HSE06 on r2SCAN geometries run on reduced-density amorphous InGaZnO4 (ρ = 5.53 g cm⁻³), Zn atom (bonded to 4 O; 3.74 Å from the defect) at an O vacancy holding two H (charge +2; as one H on metal and a hydroxyl; the missing O was bonded to 2 In and 1 Zn; nearest metals In at 2.1 Å, In at 2.1 Å, Zn at 2.6 Å, Zn at 3.6 Å and Zn at 3.6 Å) (remark: such values missed their lab check; a learned potential made the glass) finished: nuclear quadrupole coupling constant C_Q of ⁶⁷Zn = 27.0 MHz